First-principles data

When a N–Fe defect pair (N(i)–Fe(Ga)) in hexagonal gallium mononitride (charge +2, spin 2, about C1 symmetry, nucleus: Ga with 4 N at 1.93 to 1.96 Å, 3.18 Å from the atom with the most spin) is calculated with HSE06 (remark: may be spin-contaminated; the isotropic part lacks core polarization), the ⁶⁹Ga principal hyperfine coupling constant (smallest in magnitude) is 6.03 MHz, the gallium-69 hyperfine parameter along the principal axis of second-strongest coupling is 6.69 MHz and the ⁶⁹Ga principal hyperfine coupling constant (largest in magnitude) is 10.2 MHz.
We ran HSE06 on a Li–N defect pair (Li(i)–N(O)) in monoclinic gallium sesquioxide (charge +1, spin 1/2, on the O site with 3 Ga at a mean 1.87 Å, about C1 symmetry, nucleus: Ga with 3 O at 1.83 to 1.86 Å and 1 N at 1.89 Å, 1.89 Å from the atom with the most spin) (remark: the isotropic part lacks core polarization) and found that its ⁶⁹Ga principal hyperfine coupling constant (smallest in magnitude) is -119 MHz, its gallium-69 hyperfine parameter along the principal axis of second-strongest coupling is -126 MHz and its ⁶⁹Ga principal hyperfine coupling constant (largest in magnitude) is -129 MHz.
We ran HSE06 on a Se–N defect pair (Se(As)–N(As)) in zincblende gallium monoarsenide (charge 0, spin 1/2, about Cs symmetry, nucleus: Ga with 1 N at 2.06 Å and 3 As at 2.50 to 2.52 Å, 3.36 Å from the atom with the most spin, mean of 2 alike) (remark: this charge is never the stable one; the cell is far too small for this state; the isotropic part lacks core polarization) and found that its ⁶⁹Ga principal hyperfine coupling constant (smallest in magnitude) is 474 MHz, its gallium-69 hyperfine parameter along the principal axis of second-strongest coupling is 475 MHz and its ⁶⁹Ga principal hyperfine coupling constant (largest in magnitude) is 486 MHz.